With WC, we obtain for BP (space group P6̄m2, No. 187) an enthalpy of formation of 0.7 eV/atom. Experimentally, BP (cubic, F-43m) has a formation enthalpy of -29 kcal/mol (295 K, from violet phosphorus).

With mBEEF, we obtain for Hf2SnN (space group R-3m) a calculated E_gap of 0.0 eV.